DFT results

When Pd₂TiTaSi₄ (space group Pm, monoclinic) (5 GPa) is calculated with LDA, the density of states within about 0.2 eV of the Fermi level is 0.393 states/eV per atom.